Simulation summary

crystal & symmetry & case & method & work function [eV] \\
\hline
AlRu$_{2}$Sc$_{3}$ (101) surface & P4/mmm & 12.3 Å film & HSE06 hybrid DFT & 3.76 \\
IrScY (10$\bar{1}$0) surface & P$\bar{6}$2m & 12.2 Å film & vdW-DF-C09 & 2.28 \\